{"compound": "GdPSeS3", "space_group": "P-1", "method": "r2SCAN+rVV10", "total magnetic moment per atom [μ_B/atom]": 0.00}
{"compound": "LiNpNSe", "space_group": "R-3m", "method": "DFT (r2SCAN)", "total magnetic moment per atom [μ_B/atom]": 0.00}
{"compound": "CaFeSbO5", "space_group": "C2/c", "method": "r2SCAN+U", "total magnetic moment per atom [μ_B/atom]": 0.00}
{"compound": "Li8Mn2Fe2O11", "space_group": "P1", "method": "r2SCAN+U", "total magnetic moment per atom [μ_B/atom]": 0.00}